DFT results

With r²SCAN+rVV10//rev-vdW-DF2, we obtain for the bond scission of adsorbed CH3NCH that gives CH3N* and CH* on the Si-terminated (111) surface of CoSi2 (remark: the same calculation in rev-vdW-DF2 missed its lab check) an Ea from the adsorbed reactant of 1.58 eV.
Calculations on the nonpolar orthorhombic Pbcn polymorph of HfO2 at an Bi cation fraction of 6.25% and a compensating O-vacancy site fraction of 1.56% (stress-free, Hf30Bi2O63 SQS supercell, one configuration) with HSE06 on r²SCAN+rVV10 geometries (remark: not checked against measurements) yield an energy relative to the polar orthorhombic Pca2_1 phase of 6.3 meV per formula unit.
With rev-vdW-DF2, we obtain for substitutional P on the Ta site 3.3 Å below the N-terminated ε-TaN(10-11) surface (remark: this method missed its lab check on pure metals) an E_subst for P replacing Ta, with μ(P) = E(PH3, gas) − (3/2)E(H2, gas) and μ(Ta) = E(solid Ta) per atom of 3.79 eV.
With ωB97M-V//PBE0-D3(BJ), we obtain for the gas-phase reaction BHMe2 → BMe2 + H (remark: not checked against measurements) a bond-breaking enthalpy at 298 K of 437.7 kJ/mol, a ΔGr at 298 K and 1 bar of 403 kJ/mol, a ΔGr at 500 K and 1 bar of 378 kJ/mol and a ΔGr at 700 K and 1 bar of 352 kJ/mol.
Calculations on zinc blende AlN doped with 8.33% B on the cation sites (stress-free, Al44B4N48 SQS supercell, one configuration) with r²SCAN+rVV10 yield a unit-cell volume per cation site of 19.96 Å³.
With optB88-vdW//r²SCAN+rVV10, we obtain for the reaction WCl5 → WCl4* + Cl* at a full inhibitor layer of acetylacetone (enol) (bound by Hacac → C5H7O2* + ½ H2; 3.4 per nm²), less one molecule per cell, on pristine TiN(100) (1.78 nm² of surface per supercell) (remark: not checked against measurements; its electronic state is in doubt) a reaction energy from the separated reactants to the adsorbed products of -3.82 eV.
Calculations on gaseous GeH2(OMe2) (name: (dimethyl ether)dihydridogermanium) with ωB97M-V//ωB97X-D3(BJ) (remark: not checked against measurements) yield a vertical ionization energy of 8.07 eV, an AIE of 7.35 eV, an electron affinity (adiabatic, anion in loosely held pieces) of 0.56 eV and a VDE (fragmented anion, loosely held together) of 1.23 eV.
With LAK ΔSCF on r²SCAN geometries, we obtain for an In atom (with a share of the trapped electrons; neighbours O at 2.10, 2.18, 2.23 and 2.26 Å; nearest metal In at 2.79 Å; 2.48 Å from the defect) at interstitial H (charge -1; as a hydroxyl; nearest metals In at 2.5 Å, Zn at 2.7 Å, Zn at 2.7 Å, Zn at 2.7 Å and Zn at 2.7 Å) in amorphous indium gallium zinc oxide with an atomic ratio of In:Ga:Zn = 1:1:4 (remark: not checked against measurements; a learned potential made the glass; metals trap two of the electrons, and in HSE06 such forms are almost never as stable as charge +1; includes a lasting rearrangement of the glass; without the cell's charged background, about 0.2 eV higher per unit of positive charge) an In 3d core-level shift (CLS) from the mean In binding energy in the pristine film of -0.35 eV.